r2SCAN meta-GGA gives dittmarite-type KMgPO<sub>4</sub>·H<sub>2</sub>O a switching barrier upper bound of 307 meV/atom, a polar well depth upper bound of 164 meV/atom, an ideal switching field upper bound of 341 MV/cm and a non-polar reference's energy above the crystal of 164 meV/atom.

r2SCAN meta-GGA gives hilgardite-type Eu<sub>2</sub>B<sub>5</sub>O<sub>9</sub>Cl a switching barrier upper bound of 175 meV/atom, a polar well depth upper bound of 145 meV/atom, an ideal switching field upper bound of 116 MV/cm and a non-polar reference's energy above the crystal of 145 meV/atom.

r2SCAN+U gives Y<sub>3</sub>VO<sub>6</sub> (Cmc2<sub>1</sub>, no. 36) a switching barrier upper bound of 140 meV/atom.

r2SCAN meta-GGA gives MgZn3W4O16 (P2) a switching barrier upper bound of 126 meV/atom, a polar well depth upper bound of 126 meV/atom and a non-polar reference's energy above the crystal of 126 meV/atom.

r2SCAN meta-GGA predicts that Ta<sub>12</sub>MoO<sub>33</sub> (C2, no. 5) has a switching barrier upper bound of 84.8 meV/atom, a polar well depth upper bound of 84.8 meV/atom, an ideal switching field upper bound of 139 MV/cm and a non-polar reference's energy above the crystal of 84.8 meV/atom.

r2SCAN meta-GGA predicts that TeSeO<sub>4</sub> (Cc, no. 9) has a switching barrier upper bound of 276 meV/atom, a polar well depth upper bound of 260 meV/atom and a non-polar reference's energy above the crystal of 260 meV/atom.

r2SCAN meta-GGA gives Lu4Zr3O12 (P1) a switching barrier upper bound of 103 meV/atom, a polar well depth upper bound of 103 meV/atom, an ideal switching field upper bound of 54.9 MV/cm and a non-polar reference's energy above the crystal of 103 meV/atom.

r2SCAN+rVV10 gives POF (Pna2<sub>1</sub>, no. 33) a switching barrier upper bound of 257 meV/atom, a polar well depth upper bound of 16.6 meV/atom and a non-polar reference's energy above the crystal of 16.6 meV/atom.

r2SCAN meta-GGA predicts that Sr<sub>2</sub>B<sub>5</sub>O<sub>9</sub>(OH)·H<sub>2</sub>O (P1, no. 1) has a switching barrier upper bound of 399 meV/atom, a polar well depth upper bound of 147 meV/atom, an ideal switching field upper bound of 673 MV/cm and a non-polar reference's energy above the crystal of 147 meV/atom.

r2SCAN meta-GGA gives Hf<sub>7</sub>ZrO<sub>16</sub> (P1, no. 1) a switching barrier upper bound of 63.0 meV/atom, a polar well depth upper bound of 23.7 meV/atom, an ideal switching field upper bound of 71.5 MV/cm and a non-polar reference's energy above the crystal of 57.9 meV/atom.

r2SCAN meta-GGA predicts that Nb<sub>2</sub>O<sub>5</sub> (C2, no. 5) has a switching barrier upper bound of 86.6 meV/atom, a polar well depth upper bound of -287 meV/atom and a non-polar reference's energy above the crystal of 86.6 meV/atom.

r2SCAN meta-GGA predicts that CaAlSiN<sub>3</sub> (P2<sub>1</sub>, no. 4) has a switching barrier upper bound of 287 meV/atom, a polar well depth upper bound of 281 meV/atom, an ideal switching field upper bound of 61.4 MV/cm and a non-polar reference's energy above the crystal of 287 meV/atom.